Relaxed structures from a DFT study of the gas-phase abstraction Pt(CH3)3Cp + CH3 → Pt(CH2)(CH3)2Cp + CH4

They can include metastable forms and fragments. Learned potentials proposed many of the starting structures.

The reactants' complex (9 C, 17 H and 1 Pt atoms, doublet), relaxed in ωB97X-D3(BJ):
27
pbc="F F F"
Pt 0.077 0.404 -0.49
C 0.925 1.343 1.122
H 1.894 1.798 0.873
H 1.077 0.621 1.938
H 0.246 2.138 1.47
C 1.04 1.809 -1.625
H 2.109 1.879 -1.381
H 0.942 1.535 -2.687
H 0.576 2.794 -1.461
C 1.828 -0.653 -0.629
H 1.736 -1.592 -0.061
H 2.682 -0.09 -0.229
H 2.031 -0.898 -1.683
C -1.455 -0.867 -1.684
H -1.193 -1.43 -2.578
C -1.431 -1.358 -0.332
H -1.115 -2.352 -0.017
C -1.882 -0.323 0.523
H -1.968 -0.389 1.607
C -2.193 0.824 -0.285
H -2.59 1.774 0.07
C -1.944 0.47 -1.643
H -2.073 1.126 -2.504
C 0.163 -2.141 2.916
H -0.104 -1.484 3.746
H 0.038 -3.221 3.016
H 0.586 -1.717 2.004
